SrRuGe3 (P63/mmc) by PET-OMat-S (machine-learned potential) → compression modulus 89 GPa
tetragonal TiNbCN (I41md, No. 109) by PBEsol → compression modulus 302 GPa
SrCaMg8Ge6 (I4/mmm) by PBEsol → compression modulus 52 GPa
Mn2Rh3Ge (P-3m1) by MACE-MPA-0 (machine-learned potential) → compression modulus 207 GPa
tetragonal BaRh2GeP (I4mm, No. 107) by PBEsol → compression modulus 85 GPa
trigonal Co3CuAl2 (P3m1, No. 156) by PBEsol → compression modulus 151 GPa
hexagonal Ti3Fe3As2P (P-6, No. 174) by MACE-MPA-0 (machine-learned potential) → compression modulus 183 GPa
hexagonal Na3Ba3AsSb2 (P-62m, No. 189) by PBEsol → compression modulus 30 GPa
tetragonal AlGaGe4Sb2 (I-4, No. 82) by r²SCAN → compression modulus 58 GPa
MgHf4Zn5 (P4/mmm) by PBEsol → compression modulus 106 GPa
tetragonal Ti8CuNi2Pt (I4/mmm, No. 139) by PBEsol → compression modulus 156 GPa
monoclinic ordered InAs0.25Sb0.75 (C2/m, No. 12) by PET-OMat-S (machine-learned potential) → compression modulus 46 GPa
triclinic AuCuSn3 (P-1, No. 2) by PBEsol → compression modulus 79 GPa
monoclinic La3Pd2Ge4 (C2/m, No. 12) by PET-MAD-S 1.6 (machine-learned potential) → compression modulus 73 GPa
tetragonal La2MnReIn10 (I4/mmm, No. 139) by SevenNet-0 (machine-learned potential) → compression modulus 53 GPa
RbNbCl6 (R-3) by r²SCAN → compression modulus 13 GPa
Ti3TaNb2Ru6 (P-3m1) by PBEsol → compression modulus 247 GPa
rhombohedral ordered Rb2Se0.5Te0.5 (R-3m, No. 166) by PET-MAD-S 1.6 (machine-learned potential) → compression modulus 13 GPa
orthorhombic Ti4Au4Al3In (Imm2, No. 44) by SevenNet-0 (machine-learned potential) → compression modulus 139 GPa
orthorhombic In3GaAsPSb2 (Amm2, No. 38) by r²SCAN → compression modulus 53 GPa
monoclinic Fe7Ni3 (C2/m, No. 12) by EAM (force field) → compression modulus 131 GPa
monoclinic KGeF2Cl (P21/m, No. 11) by SevenNet-l3i5 (machine-learned potential) → compression modulus 10 GPa
tetragonal Ti3Cu2 (I4/mmm, No. 139) by EAM (force field) → compression modulus 107 GPa
hexagonal CaPt2In (P63/mmc, No. 194) by SevenNet-0 (machine-learned potential) → compression modulus 86 GPa
RbNa2Au3Sb2 (R-3m) by PBEsol → compression modulus 28 GPa
BaAs2Te2Se6 (P-1) by PBEsol → compression modulus 21 GPa
orthorhombic YNiGa2 (Cmcm, No. 63) by r²SCAN → compression modulus 100 GPa
tetragonal Ta4Ir5Zn (P4/mmm, No. 123) by PET-OMat-S (machine-learned potential) → compression modulus 237 GPa
monoclinic CaZn3Ge2 (C2/m, No. 12) by PET-OMAD-S (machine-learned potential) → compression modulus 62 GPa
tetragonal CsRbCu2F6 (I422, No. 97) by r²SCAN → compression modulus 39 GPa
orthorhombic Ti3VIn2 (Amm2, No. 38) by PBEsol → compression modulus 116 GPa
tetragonal TiNb2Mo5 (I4/mmm, No. 139) by HSE06 → compression modulus 237 GPa